Computed values

According to r²SCAN+rVV10 on rev-vdW-DF2 geometries, an ordered monolayer of the aminosilane C14H16F17NSi (O-H* + R-SiMe2(NMe2) → O-SiMe2R* + HNMe2, R = 1H,1H,2H,2H-perfluorodecyl) on hydroxylated α-Al2O3(0001) (15.3 bridging OH/nm²) (remark: this kind of calculation missed its lab check) has a packing density with the lowest energy per molecule (out of 2.04, 2.56 and 3.41) of 2.04 molecules/nm².

At the optB88-vdW//rev-vdW-DF2 level, the reaction Ir(MeCp)(chd)* → Ir(cyclo[C(CH2)CHCHCHCH])(chd)* + H* on Ir(111) precovered with 7.4 O per nm² (1.61 nm² cell, chd: 1,3-cyclohexadiene) (remark: the same calculation in rev-vdW-DF2 missed its lab check on clean surfaces' barriers; the barrier may be too high, as the path starts above the reactants' lowest state) shows an energy of the transition state less that on the clean surface, both relative to the gas of 0.56 eV.

According to rev-vdW-DF2, the CH2N adsorbate on Ru(10-11) (remark: this method missed its lab check) has a formation energy (against CH4(g), NH3(g) and H2(g)) of 0.37 eV.

According to r2SCAN, the Σ3 [1-10] (55-1)/(117) asymmetrical tilt grain boundary in diamond-structure carbon (remark: the boundary was relaxed in a higher electronic state) has a shortest C-C distance of 1.43 Å.

At the optB88-vdW//r²SCAN+rVV10 level, the reaction SiMe3(NHSiMe3) → hmds* + H* (by N-H scission; SiMe3(NHSiMe3) = hexamethyldisilazane) on bare Cu(111) (0.88 nm² cell) (remark: r2SCAN+rVV10 missed its lab check on barriers; crowded by its periodic images) shows an activation barrier (from the adsorbed state) of 1.94 eV and a transition-state energy (relative to the separated reactants) of 1.08 eV.

According to r²SCAN+rVV10, the reaction [C7H5O2]* + Ru(EtCp)2 → EtCp* + [C7H5O2]Ru(EtCp) (Ru(EtCp)2 = bis(ethylcyclopentadienyl)ruthenium) at a full inhibitor layer of benzoic acid (bound by PhCOOH + OH* → C7H5O2* + H2O; 0.7 per nm²) on methylated amorphous SiO2 (a model of SiOCH), with 2.8 Si-CH3 and 1.4 OH per nm² (1.45 nm² cell) (remark: not checked against measurements; one patch of a glass that a learned potential made; the slab may have a lower form) has a reaction energy (from the separated reactants to the separated products) of 2.86 eV.

At the HSE06 level, V_O + NH near the interface of a-SiO2 on a-InGaZnO4 (model no. 2) (3.2 Å into the a-InGaZnO4 from interface 1) (remark: one site in one model; the passivant doesn't stay bonded at the defect) shows a net spin moment (charge state 0) of 0.00 μB.

At the RPBE//rev-vdW-DF2 level, the reaction AlCl* + H* → Al* + HCl* on W(110) (remark: this method puts whole depositions too far uphill) shows a reaction energy (each species adsorbed separately) of 2.43 eV.

At the B2GP-PLYP-D3(BJ)//ωB97X-D3(BJ) level, the gas-phase dissociative ionization e⁻ + CuCp(SMe2) → CuCp + Me2S⁺ + 2 e⁻ (remark: not checked against measurements) shows a thermochemical threshold energy at 0 K of 10.26 eV.

According to r2SCAN, an O vacancy in amorphous In-Zn oxide (In:Zn = 1:3) (153-atom sample no. 2, Fermi level at the conduction band minimum, against ½O2) (remark: a learned potential made the glass; not checked against measurements) has a formation energy at the most stable site (charge +2) of 1.48 eV and a formation energy at the most stable site (charge 0) of 2.95 eV.

At the DD-RSH-CAM level, Ti on In's site in InAl7N8 in Cm (an ordered alloy) (remark: this method missed its lab check on levels) shows a zero phonon line (hole capture at charge 0) of 3.89 eV, a relaxation energy (hole capture at charge 0) of 0.92 eV, a mean phonon energy (hole capture at charge 0) of 89 meV, a lower bound on the Huang Rhys factor (hole capture at charge 0) of 10.4, a classical barrier to nonradiative capture (hole capture at charge 0) of 2.38 eV and an emission peak if radiative (hole capture at charge 0) of 2.96 eV.

At the r²SCAN with semicore states level, a Zn atom (bonded to 4 O at 1.86 to 2.05 Å) in reduced-density amorphous InGaZnO4 (ρ = 5.24 g cm⁻³) (non-defective cell, melt-quench realization 4) (remark: such values missed their lab check; a learned potential made the glass) shows a quadrupole coupling C_Q of ⁶⁷Zn of -25.9 MHz.

At the r2SCAN level, Si (Fd-3m) with Te on 1.56% of the Si sites (7.7×10²⁰ cm⁻³) (periodic array of neutral dopants, at the undoped r2SCAN lattice, no spin-orbit coupling) (remark: the same calculation in HSE06 missed its lab check; the band is ill-defined at some k-points) shows a Fermi level above the valence band edge of 1.015 eV.

At the HSE06 on r²SCAN geometries level, an O atom (bonded to 2 Ga and 2 Zn; 2.81 Å from the defect) at interstitial H (charge -1; as H on metal; nearest metals Zn at 1.6 Å, In at 2.1 Å, Ga at 2.4 Å, Ga at 3.1 Å and Ga at 3.2 Å) in a-InGaZnO (In:Ga:Zn = 1:3:2) (remark: such values missed their lab check; a learned potential made the glass; usually not the lowest form at this charge; includes a lasting rearrangement of the glass) shows a quadrupole coupling C_Q of ¹⁷O of -3.02 MHz.

According to HSE06-D3(BJ)//r²SCAN+rVV10, the reaction B(CH3)3(g) → B(CH3)2* + CH3* (dissociative adsorption) at two neighbouring atoms of a step's edge (bare Si and bare Si) on stepped 4H-SiC(000-1) surface with bilayer steps, H-terminated except at the reaction site (2.62 nm² surface cell) (remark: r2SCAN+rVV10 missed its lab check on barriers; a spin crossing wasn't calculated) has an activation barrier (from the adsorbed state) of 0.23 eV and a reverse barrier of 1.62 eV.

According to rev-vdW-DF2//r²SCAN+rVV10, the reaction [C4H9S]* + W(CO)6 → [C4H9S]W(CO)5* + CO at a full inhibitor layer of butanethiol (bound by BuSH → C4H9S* + ½ H2; 5.6 per nm²), less one molecule per cell, on bare (100) face of TiN (1.78 nm² supercell) (remark: not checked against measurements; other bonds change too; the reference layer relaxed to a lower form; the separated products may be too high) has a reaction energy (from the separated reactants to the separated products) of 2.10 eV.

At the r2SCAN level, 1/3[11-20](0001) slip in vanadium aluminum carbide in P6_3/mmc, no. 194 (interlayer distance across the slip plane: 2.16 Å) shows a slip vector length of 2.886 Å.

At the B3LYP-D4/C-PCM with no outer waters level, [CrCl2(OH)3(H2O)]2- (solvent: water) (six-coordinate octahedral, total spin 3/2) shows a O-H bond length of the most positive H of 0.973 Å, a zero-point energy of 169.9 kJ/mol and a coordination number of Cr of 6.

At the r²SCAN+rVV10 level, the etch step (*O)(*Si)(*SiH)SiH + H(g) → (*O)(*Si)SiH2 + *SiH• (H• breaking the Si-Si dimer bond; O inserted in one of its back bonds) on dimer-reconstructed Si(100)-(2×1) surface with each dimer atom capped by one H (1.18 nm² surface cell) (remark: not checked against measurements) shows a reaction energy (from the separated reactants to the product) of -1.43 eV.

According to rev-vdW-DF2, atomic O adlayer on Al-terminated Al3Ta(110) (surface cell area 1.4 nm²) (remark: not checked against measurements; the surface itself rearranges; at best metastable in rev-vdW-DF2; may be far too high, as forms that rebuild the surface were set aside) has a mean formation energy per adsorbate (22.2 per nm², against O2(g)) of -4.15 eV.

At the PBEsol level, Ca/O co-substituted wurtzite AlN (8.33% of cation sites Ca, 8.33% of anion sites O) (zero external stress, random alloy modelled by one Al44Ca4N44O4 SQS, no domain walls) (remark: not checked against measurements) shows a piezoelectric constant e33 of 1.74 C/m², a piezoelectric constant e31 of -0.68 C/m², a piezoelectric constant e15 of -0.36 C/m² and a piezoelectric constant e31,f of a clamped film of -1.33 C/m².

At the r²SCAN+rVV10 level, a Si dangling bond (backed by two Ge and one Si) near the interface of HfO2/SiO2 on Si0.75Ge0.25(001) strained to Si (0.6 Å into the Si0.75Ge0.25 from interface 4, the lower (001) face of Si0.75Ge0.25 against SiO2, total charge 0, reaction: Si• + H2 → Si-H + H) (remark: one path at one site in one model; the released atom ends up bonded, not free; an end point may not be fully relaxed; the same calculation in HSE06 missed its lab check) shows a forward barrier of 0.98 eV.

According to r2SCAN, the Σ29 (423)[11-2] symmetric tilt grain boundary in fcc Ag (remark: not checked against measurements) has a work of separation of 1.54 J/m².

At the HSE06 on r²SCAN+rVV10 geometries level, a free-standing ZrO2 slab (parent phase: antipolar orthorhombic Pbca, orientation: (100), cation layers: 6) (10.1 × 5.3 × 5.1 Å cell setting, surface peroxide formed by adding 2 O per face per 27 Å² cell) (remark: not checked against measurements) shows a surface energy (mean of both faces, relative to the crystal and free O2 at 0 K) of 2.08 J/m², an energy relative to the bulk monoclinic (P21/c) phase and free O2 at 0 K of 633.8 meV per cation, an energy of the crystal that it was cut from relative to the bulk monoclinic (P21/c) phase of 55.1 meV per cation, an energy change from the bare film (per O added as a peroxide, taking up O2, negative if favorable) of 0.273 eV, a magnitude of the difference between its faces' vacuum levels of 0.00 eV and a change in ionisation energy from the bare film (from the bulk band edge, mean of both faces) of 1.83 eV.

At the HSE06 level, wurtzite GaN with Li on 12.5% of the cation sites and Ti on 25% of the cation sites (stress-free, one quasi-random Ga30Ti12Li6N48 cell, single domain) (remark: not checked against measurements; functionals disagree widely) shows a piezoelectric constant e33 of 0.91 C/m².

According to r²SCAN ΔSCF, the F_O-In_Hf associate in monoclinic hafnia (charge 0, on the O site with 3 Hf at 2.04 to 2.14 Å, atom: F with 2 Hf at 2.13 to 2.15 Å, 1 In at 2.37 Å and 4 O at 2.56 to 2.70 Å, part of the defect) (remark: such values missed their lab check, which had only other elements) has a core-level F 1s binding-energy shift (relative to F on O's site at charge +1) of -0.58 eV, an initial-state part of the F 1s shift (relative to F on O's site at charge +1) of -0.55 eV and a final-state (screening) part of the F 1s shift (relative to F on O's site at charge +1) of -0.03 eV.

At the r²SCAN+rVV10//rev-vdW-DF2 level, the elementary step CHCHCHCCCH* → CHCHCHCC* + CH* over the Si termination of hexagonal MoSi2(10-11) (remark: not checked against measurements) shows a reaction energy (each species adsorbed separately) of -0.44 eV.

At the r²SCAN-D4/SMD//B3LYP-D4 level, Si–O bond cleavage in Si(OSiH3)(OH)2-OSiH3 (a cluster model of SiO2) by HF in aqueous solution (2 additional explicit water molecules, 1 M etchant, associative mechanism) (remark: this method missed its lab check) shows a Gibbs energy barrier at 25 °C (largest rise from the reactants or any minimum reached first) of 55.2 kJ/mol and a log10 of the Eyring rate per bond in s⁻¹ (25 °C, 1 mol/L of etchant) of 3.1.

According to detailed balance with unit sticking on RPBE//rev-vdW-DF2, AlFI2(ads) on IrAl(110) with Al/Ir termination (remark: the same calculation in rev-vdW-DF2 missed its lab check on binding energies; some starts fell apart, so it may be short-lived) has a log10 of the desorption rate constant in s⁻¹ (200 °C) of -3.3, a log10 of the desorption rate constant in s⁻¹ (300 °C) of 0.3 and a log10 of the desorption rate constant in s⁻¹ (400 °C) of 2.7.

According to HSE06, oxygen vacancy (V_O) close to the interface between amorphous HfO2 and amorphous Al2O3 (site with 2 Al and 1 Hf neighbors in amorphous Al2O3, 0.5 Å away from interface 2) (remark: one site in one model; this method missed its lab check) has an effective correlation energy U (charge 0) of 2.21 eV and an effective correlation energy U (charge -1) of -0.15 eV.

At the rev-vdW-DF2 level, the reaction SiH3CH3* → SiH2CH3* + H* on Si-terminated ZrSi2(021) (axes c < a < b) (remark: this method missed its lab check; DFT didn't follow the whole path) shows an activation barrier from the adsorbed reactant of 0.22 eV and an energy of the transition state relative to the gas-phase reactant of -0.25 eV.

At the PBEsol (partly with r²SCAN force constants) + T-matrix and Boltzmann transport level, interstitial Mg in bixbyite In2O3 in Ia-3 (charge +2, no free-carrier scattering, 1e20 defects/cm³) (remark: the same calculation in r2SCAN missed its lab check on dopants that give free carriers; the defect's scattering is probably a little low) shows a mean phonon-defect scattering rate (0.5 THz) of 0.025 ns⁻¹, a mean phonon-defect scattering rate (1 THz) of 0.52 ns⁻¹, a mean phonon-defect scattering rate (1.5 THz) of 3.8 ns⁻¹, a mean phonon-defect scattering rate (2 THz) of 19 ns⁻¹, a mean phonon-defect scattering rate (3 THz) of 110 ns⁻¹ and a mean phonon-defect scattering rate (4 THz) of 110 ns⁻¹.